Simulation summary

crystal, space group, case, functional, remark, result
GaN(0001) with 75 % F coverage relative to top-layer Ga, -, "reaction Ga* + F* + SiBr4(g) → GaBr* + SiFBr3(g) at a top Ga atom (originally bonded to 3 N and 3 F), 1.40 nm² slab cell", RPBE//r²SCAN+rVV10, not checked against measurements; the polar slab has an unscreened field, reaction energy of the ligand's uptake -0.95 eV
"H/Si(100)-(2×1) (two H per dimer, one on each atom)", -, "one impact of a neutral 25 eV Ne atom, incident along the surface normal, on a trajectory passing 1.92 Å from the Si atom 1.2 Å below the top and 0.14 Å from the Si atom 2.5 Å below the top, substrate at 0 K", r²SCAN molecular dynamics, "the slab is thin for this impact; one trajectory, not a mean", E_kin of the remaining atoms at the final time step (285 fs) 3.88 eV; potential energy change at the end of the simulation (285 fs) 13.03 eV; accumulated damping loss E_damp to the surrounding solid at the last time step (t = 285 fs) 6.35 eV
"adsorbed Co monomer on compressively strained Pt(111) (3%, biaxial)", -, -, r²SCAN+rVV10, -, shortest adatom–Pt bond length at the global-minimum site 2.43 Å; height above the topmost atom of the clean surface at the most stable adsorption site 1.93 Å; QTAIM (Bader) charge at the minimum-energy site 0.67 e; adatom spin moment magnitude (Hirshfeld) at the preferred adsorption site 2.46 Bohr magnetons; energy in the hcp hollow less that in the fcc hollow 0.007 eV
clean (110) surface of tantalum, -, "surface Ta atom (bonded to 10 Ta, and to 2 C and W of the adsorbate; 0.1 Å above the adsorbate-free surface's top heavy atom) beside reacted W(CO)6 (split into C5O5W (on Ta) and CO (on Ta)), coverage = 0.81/nm2", r²SCAN on r²SCAN+rVV10 geometries, other products may be lower, ground-state partial charge on Ta from Bader analysis 0.66 e; Bader charge of Ta with the core hole (hole charge included) -0.08 e
low quartz (SiO2), -, "technetium substituting for silicon (Tc_{Si}), charge -1, spin 2, about C2 symmetry, nucleus: O with 1 Si at 1.58 Å and 1 Tc at 1.96 Å, 1.96 Å from the atom with the most spin, mean of 2 alike", HSE, -, isotropic ¹⁷O hyperfine constant A_iso -7.04 MHz; anisotropic ¹⁷O hyperfine coupling constant b (A∥ = a + 2b) -2.24 MHz; e²qQ/h for ¹⁷O -3.65 MHz; asymmetry parameter η 0.49; spin density integrated over the atom's Voronoi cell 0.158 electrons; N_s↑ − N_s↓ in the atom's PAW sphere 0.004 electrons
formation of Zn(OH)2(H2O)2 and SeH2 from H2O and Zn(OH)(SeH)(H2O)2 in aqueous solution, -, "in pure water, 1 M undissociated molecules, continuum solvation only", r²SCAN-D4/SMD//B3LYP-D4, checked against only a few measurements, ΔG at 25 °C 62.8 kJ/mol
4H-SiC(0001) with a monolayer of OH (one on each top Si site), -, "Ti atom (in C6H18N3Ti; bonded to 3 N, and to O of the surface) of the adsorbed product of the step O-H* + Ti(NMe2)4 → O-Ti(NMe2)3* + HNMe2, coverage = 1.02/nm2", HSE06 ΔSCF on r²SCAN+rVV10 geometries, not checked against measurements; an idealized termination; the product may have lower forms; less sure for a transition metal in a compound, core-level Ti 2p3/2 binding-energy shift (relative to Ti bonded to 4 N in gaseous Ti(NMe2)4) 0.74 eV
the transition state of the gas-phase abstraction Sc(N(CH3)2)3 + CH3 → Sc(CH3NCH2)(N(CH3)2)2 + CH4, -, doublet path, ωB97X-D3(BJ), -, unsigned imaginary frequency ν_i 403 cm⁻¹; length of the additional Sc-C bond between the two reactants 2.37 Å; Mayer bond order of the extra scandium–carbon bond connecting the two reactant fragments 0.62; overall charge on the first reactant's atoms by Hirshfeld (stockholder) partitioning 0.13 e; total spin population on the atoms of the first reactant 0.78
the reaction AlCpI* → AlI* + (Cp)* on Al/Cu-terminated η2-CuAl(001) (axes b < c < a), -, -, harmonic transition-state theory on rev-vdW-DF2, this method missed its lab check on barriers; an adsorbate has partly split; the saddle has no imaginary mode on a rigid slab, "log10(k_1/s⁻¹), forward step, T = 200 °C 9.2; log10(k_1/s⁻¹), forward step, T = 300 °C 9.4; log10(k_1/s⁻¹), forward step, T = 400 °C 9.6"
ordered Hf0.5Zr0.5O2, "P2_1, #4", "platinum substituting for hafnium (Pt_{Hf}), ordered alloy", DD-RSH-CAM, -, "distance between Pt and its nearest neighbor O in the +2 charge state 1.94 Å; Δr(Pt) from the lattice site, q = +2 0.40 Å; distance between Pt and its nearest neighbor O in the +1 charge state 1.96 Å; Δr(Pt) from the lattice site, q = +1 0.38 Å; distance between Pt and its nearest neighbor O in the 0 charge state 1.98 Å; Δr(Pt) from the lattice site, q = 0 0.34 Å"
(10-10)-oriented AlN with one Al–OH bond per surface Al and one N–H bond per surface N, -, "etch step *Al + *NH2 + HCl(g) → *Al-Cl + NH3(g) (HCl turning NH2 into NH3; once the site has reacted with 1 HCl), A_cell = 0.93 nm²", r²SCAN+rVV10, "not checked against measurements; includes the relief of any strain from the step before; other bonds change too; the surface is metastable, as it has a lower form", E(separated products) − E(separated reactants) 0.00 eV; adsorbed product complex energy with respect to the isolated reactants -0.25 eV
alpha-Al2O3, -, "yttrium substituting for aluminum next to an oxygen self-interstitial (Y_{Al}–O_{i}), charge +2, spin 1, about C1 symmetry, nucleus: Al with 6 O at 1.80 to 2.04 Å, 3.19 Å from the atom with the most spin", HSE, the isotropic part lacks core polarization, ²⁷Al Fermi contact coupling A_iso 6.98 MHz; ²⁷Al anisotropic hyperfine constant b (A∥ = a + 2b) 2.13 MHz
silicon dangling bond back-bonded to three silicon atoms near the interface of HfO2 with Si(001), -, "0.6 Å into the Si from interface 1, the upper (001) face of Si against HfO2, total charge 0, reaction: Si• + HCl → Si-Cl + H", r²SCAN, "one path at one site in one model; the bonds that change differ from those named; the released atom ends up bonded, not free; more than one step, with one saddle converged; not checked against measurements", ΔE‡ (forward) 0.02 eV; backward barrier 1.41 eV
"clean (010) face of orthorhombic NiSi (Pnma, shortest axis b)", -, "surface Ni atom (bonded to 5 Si, and to Ta of the adsorbate; level with the adsorbate-free surface's top heavy atom) beside reacted Ta(NMe2)5 (split into C8H24N4Ta (on Ni and Si) and C2H6N (on Ni and Si)), coverage = 0.44/nm2", PBEsol ΔSCF on r²SCAN+rVV10 geometries, "its lab check passed, but had no case like this; the thin slab distorts; the surface is metastable, as it has a lower form; its calibration, in a metal, may not carry over; other products may be lower", "E_B(Ni 2p3/2) (E_F = 0, calibrated to one experimental line) 853.29 eV"
8-formula-unit SrHfO3 perovskite supercell with 4 Sn substituted for Hf, -, "constant-strain, single-domain values at 0 K for one stress-free quasirandom P-1 structure, pseudocubic axes ordered a ≤ b ≤ c", r²SCAN+rVV10 with PBEsol's Born charges and ε∞, this method missed its lab check, mean static relative permittivity 20.4; static κ along the a axis 20.7; b-axis static dielectric constant 20.5; total (ionic + electronic) dielectric constant in the c direction 20.2
amorphous In-Ga-Zn oxide (In:Ga:Zn = 1:3:6), -, "O atom (bonded to 1 Ga and 2 Zn; 2.90 Å from the defect) at an O vacancy (charge 0; the missing O was bonded to 1 Ga and 3 Zn; nearest metals Zn at 1.4 Å, Ga at 1.6 Å, Zn at 2.4 Å, Zn at 2.6 Å and Zn at 3.3 Å)", LAK on r²SCAN geometries, such values missed their lab check; a learned potential made the glass; includes a lasting rearrangement of the glass, nuclear quadrupole coupling constant C_Q of ¹⁷O 5.31 MHz